compound  symmetry  case  functional  remark  result
MgHf12In3  P4/mmm  neutral indium-on-hafnium antisite (site 2 of 5), simulation box of 32 atoms  GGA-PBEsol  -  density of states within about 0.4 eV of the Fermi level 0.841 states/eV per atom
gamma-magnesium orthogermanate  -  carbon substituting for oxygen, site fraction 1/32  WC  doubtful: it includes the strain energy of another functional's geometry  substitution energy 7.88 eV
SrAuF4  I4/mcm  selenium substituting for fluorine, site fraction 1/16  GGA-PBEsol  -  density of states within about 0.4 eV of the Fermi level 0.388 states/eV per atom
YPdGe2  P21/m  Zr substituting for Y, 1 in 8  GGA-PBEsol  -  substitution energy 1.11 eV
Pt6Ga8Ge  R-3  (0001) surface, 10.5 Å film  HSE  -  computed band gap 0.00 eV
V3Mo3Al  P-1  -  MACE-MPA-0 (machine-learned potential)  -  shear modulus (Hill average) 79.06 GPa; Young's modulus (Hill average) 212.4 GPa; Poisson's ratio (Hill average) 0.344; longitudinal speed of sound in a polycrystal 6.604 km/s; transverse speed of sound in a polycrystal 3.224 km/s; elastic Debye temperature 441.3 K
zinc oxide (ZnO)  I4/m  (110) face, 17.4 Å thick film  HSEsol  doubtful: it includes the strain energy of another functional's geometry  surface energy 0.55 J/m²
SnPbSi4Ge6  C2  -  GGA-PBEsol  -  volume 23.8 Å³ per atom